{"formula": "barium orthosilicate (Ba2SiO4)", "sg": "No. 70", "xc": "PBE0+SOC", "calculated lowest direct bandgap [eV]": 6.500}
{"formula": "Rb4HClBr2", "sg": "No. 10", "xc": "optB88-vdW", "compression modulus [GPa]": 15}
{"formula": "W2Cr3Mo", "sg": "Amm2", "xc": "r2SCAN+rVV10", "average DOS within approximately ±0.2 eV of the Fermi level [states/eV per atom]": 0.574}
{"formula": "SnGe5", "sg": "No. 115", "xc": "LDA", "average DOS within approximately ±0.4 eV of the Fermi level [states/eV per atom]": 0.084}
{"formula": "Sc2CoAg", "sg": "No. 123", "xc": "HSE06", "remark": "doubtful", "net magnetization [μ_B/atom]": 0.27}
{"formula": "AgAuIn2", "sg": "No. 164", "case": "at the lattice parameters of PdAuIn2", "xc": "PBEsol", "remark": "doubtful", "c-axis resistivity–mean free path product [10⁻¹⁶ Ω m²]": 9.612}
{"formula": "Sn3GeS2Se6", "sg": "No. 156", "case": "uniaxial [1-100] strain of -1.2%", "xc": "HSE06+D3(BJ)", "calculated lowest direct bandgap [eV]": 1.085}
{"formula": "Mo2Cr3Fe", "sg": "R-3m", "case": "at 8 GPa", "xc": "PBEsol", "average DOS within approximately ±0.2 eV of the Fermi level [states/eV per atom]": 1.410}
{"formula": "Ba2SrCaS4", "sg": "No. 65", "xc": "PBEsol", "remark": "doubtful", "hole conductivity effective mass (directional harmonic mean) [mₑ]": 0.514}
{"formula": "Ga2AlBAs4", "sg": "No. 160", "xc": "GFN1-xTB (tight binding)", "lowest ω_opt(Γ) (< 0 if imaginary) [cm^-1]": 36.83}
{"formula": "InAl2PAs2", "sg": "No. 44", "xc": "PBEsol", "distance from indium to the furthest atom in its first coordination sphere [Å]": 2.630}
{"formula": "CsH2N", "sg": "Cm", "case": "+2% biaxial strain in the (100) plane, other dimensions held", "xc": "PBEsol+SOC", "calculated energy band gap [eV]": 1.78}
{"formula": "lithium sodium sulfate (NaLiSO4)", "sg": "No. 82", "xc": "AFQMC", "energy of cohesion [eV/atom]": 4.393}
{"formula": "InGaSTe2", "sg": "No. 9", "case": "-1% biaxial strain parallel to (001)", "xc": "PBEsol", "remark": "without LO-TO splitting", "highest Γ-point phonon frequency [cm^-1]": 360}
{"formula": "YAgSSe", "sg": "R-3m", "xc": "optB88-vdW", "calculated lowest direct bandgap [eV]": 1.617}
{"formula": "Sr2Hf3O8", "sg": "No. 12", "xc": "SOGGA", "hole conductivity effective mass (directional harmonic mean) [mₑ]": 2.430}
{"formula": "RbLiMg3O4", "sg": "Cm", "xc": "PBEsol", "electron effective mass [mₑ]": 0.36}
{"formula": "TaAgCo4", "sg": "F-43m", "xc": "PET-OMat-S (machine-learned potential)", "mean atomic volume [Å^3/atom]": 12.7}
{"formula": "MgZn6In", "sg": "No. 187", "xc": "r2SCAN", "average DOS within approximately ±0.2 eV of the Fermi level [states/eV per atom]": 0.312}
{"formula": "Cs2MgC2O6", "sg": "No. 166", "xc": "AM05", "remark": "doubtful: it includes the strain energy of another functional's geometry", "E_form [eV/atom]": -1.84}
{"formula": "L12 TiCo3", "case": "+0.75% biaxial strain parallel to (001)", "xc": "r2SCAN", "remark": "doubtful", "net magnetization [μ_B/atom]": 0.70}
{"formula": "Mg2Au3Sb", "sg": "No. 164", "xc": "LDA", "average DOS within approximately ±0.2 eV of the Fermi level [states/eV per atom]": 0.291}
{"formula": "Sr8CoIrAu2", "sg": "No. 139", "xc": "PBEsol", "net magnetization [μ_B/atom]": 0.01}
{"formula": "CsRbK2Cd4As4", "sg": "C2/m", "xc": "r2SCAN", "mean atomic volume [Å^3/atom]": 31.8}